Calculated properties

1. SnW₃ (space group #223): MACE-MPA-0 (machine-learned potential) formation energy 0.37 eV/atom
2. ordered LuTe₀.₅S₀.₅ (space group #194): LDA density of states within about 0.2 eV of the Fermi level 0.222 states/eV per atom, energy relative to the R-3m structure -57.79 meV/atom
3. YCrO₃ (yttrium chromite) (space group #62), -0.8% strain applied along the [100] axis: r2SCAN+rVV10 (remark: not the ground state; doubtful: the result may have an error that comes from the set-up or the analysis) mean electron effective mass 1.47 m_e
4. Fe₂Pd₇Pt₃ (space group #12), [010], [100] shear strain component = +1.8%: vdW-DF-cx density of states within about 0.4 eV of the Fermi level 1.035 states/eV per atom, spin polarisation near the Fermi level -22.25 %, largest spin moment on one atom 3.214 μB